Calculations on the La_Hf–Zr_Hf center in monoclinic hafnia (No. 14) (charge 0, spin 1/2, about C1 symmetry, nucleus: Hf with 7 O at 2.02 to 2.46 Å, 2.04 Å from the atom with the most spin) with DD-PBE0 on HSE06 geometries yield a net spin on the atom (in its Voronoi cell) of -0.014 electrons. With PBEsol on HSE06 geometries, we obtain for P on Si's site next to vanadium (V, which isn't a vacancy) on Si's site in 4H-SiC (P63mc) (4H polytype, charge +1, spin 1/2, on the quasi-cubic site of Si and the quasi-cubic site of Si, about C1 symmetry, nucleus: Si with 4 C at 1.88 to 1.90 Å, 3.13 Å from the atom with the most spin, mean of 2 alike) a net spin on the atom (in its Voronoi cell) of 0.007 electrons.